Calculated properties

According to r2SCAN with HSE06 band edges, N at the S position in Y3CuSiS7 in P63 (6c site (0.11, 0.58, 0.74), most favorable growth conditions for this defect) has a formation energy with Fermi level at valence band top (charge +1) of 2.28 eV and a formation energy with Fermi level at valence band top (charge -1) of 3.32 eV.

At the r²SCAN level, a neutral S vacancy in Zn4Se3S in P-43m (S-rich) shows a formation energy of 4.10 eV.

According to r2SCAN with HSE06 band edges, a Mg vacancy in Ca2Mg2GeSi in P4mm (in the growth regime where the defect forms most readily) has a formation energy with Fermi level at valence band top (charge 0) of 1.76 eV, a formation energy with Fermi level at valence band top (charge -1) of 1.77 eV and a formation energy with Fermi level at valence band top (charge -2) of 1.82 eV.

According to r2SCAN+rVV10 with HSE06 band edges, Sb at the Se position in gamma-gallium selenide (site at 0 0 0.29, multiplicity 3, Wyckoff letter a) has a unpaired electrons (charge 0) of 1 and a unpaired electrons (charge -1) of 0.00.